Calculated properties

## gas-phase fragmentation pathway [VH]⁻ → [H]⁻ + V
ωB97M-V//ωB97X-D3(BJ) results
remark: not checked against measurements; a ground state's spin is unsure
dissociation energy at 0 K: 2.29 eV

## amorphous HfO2 surface bearing 6.7 OH groups per nm², reaction O-[C3H9Si]* + Hf(NEtMe)4 → O-Hf(NEtMe)3* + [C3H9Si]NEtMe (Hf(NEtMe)4 = tetrakis(ethylmethylamido)hafnium) at a full inhibitor layer of (dimethylamino)trimethylsilane (bound by SiMe3(NMe2) + H* → SiC3H9* + C2H7N; 2.5 per nm²), 1.19 nm² cell, gas at 10 Pa
transition-state theory on rev-vdW-DF2//r2SCAN+rVV10 results
remark: not checked against measurements; one patch of a glass that a learned potential made; with estimated vibrations
log10 of the net rate per site in s⁻¹, ignoring competing reactions (150 °C): -34.3
log10 of the net rate per site in s⁻¹, ignoring competing reactions (250 °C): -28.5
log10 of the net rate per site in s⁻¹, ignoring competing reactions (350 °C): -24.6